Computed values

isolated Zr adatom on Ir(100)
functional: r²SCAN+rVV10
shortest adatom–Ir bond length at the saddle point of the hop with the lowest activation energy: 2.39 Å
height above the topmost atom of the clean surface at the saddle point of the lowest-barrier hop: 1.95 Å
atoms-in-molecules (AIM) charge at the saddle point of the minimum-barrier hop: 1.47 e
adatom local spin magnetic moment, magnitude, by Hirshfeld analysis at the saddle of the minimum-barrier hop: 0.00 μB